[r2SCAN meta-GGA] corundum-type diindium trioxide [#167]: lowest optical phonon at the zone centre (negative if imaginary) = 127.6 cm⁻¹, mean electronic relative permittivity = 4.472, long-wavelength refractive index (mean over directions) = 2.115; vs experiment: In2O3 (Ia-3): electronic permittivity = 3.95, refractive index = 2.1
[GW (G0W0 from HSE06)] B2CTe [I-42d]: theoretical smallest direct gap = 1.166 eV
[MACE-MPA-0 (machine-learned potential)] La6LuO2Sc [#225], (001) plane strained biaxially by -1% (remark: without LO-TO splitting): highest zone-center phonon frequency = 283 cm-1
[PET-MAD-S 1.6 (machine-learned potential)] B4AlP3As2 [R3m]: lowest optical phonon at the zone centre (negative if imaginary) = 88.67 cm⁻¹
[PET-OMat-S (machine-learned potential)] Cu2MgSi2Y [#164]: bulk modulus = 91 GPa
[EAM (force field)] Mo2Ta [#123]: elastic constant C44 = 103.8 GPa, Poisson's ratio (Hill average) = 0.314, longitudinal speed of sound in a polycrystal = 5.389 km/s, transverse speed of sound in a polycrystal = 2.807 km/s, elastic Debye temperature = 368.7 K
[r2SCAN+D3(BJ)] Y2OH4 [R-3m] (remark: without LO-TO splitting): highest zone-center phonon frequency = 1509 cm-1
[DFT-LDA] AgBa2CCo [#123]: density of states within about 0.4 eV of the Fermi level = 0.700 states/eV per atom
[HSE06+D3(BJ)] PtSnTe3S [P3m1] (remark: without LO-TO splitting): highest zone-center phonon frequency = 251 cm-1
[r2SCAN+SOC] NbNi8V3 [#71], (001) plane strained biaxially by +1%: volume = 12 Å³/atom
[HSE06 hybrid DFT] InSe2Y [#160]: volume = 29 Å³/atom
[HSE06 hybrid DFT] Hg3Pb2Te5 [#119]: theoretical smallest direct gap = 1.062 eV
[r2SCAN+D3(BJ)] Mg3ZnSi2O8 [R-3m] (remark: doubtful: it includes the strain energy of another functional's geometry): formation energy = -2.9 eV/atom
[HSE06 hybrid DFT] calcium triphosphide [#12]: theoretical smallest direct gap = 1.300 eV
[HSE06 hybrid DFT] LaNaSe4Sr2 [#10]: formation energy = -2.1 eV/atom
[PET-OMat-S (machine-learned potential)] AgGa3In2S4Se4 [#3]: formation energy = -0.5 eV/atom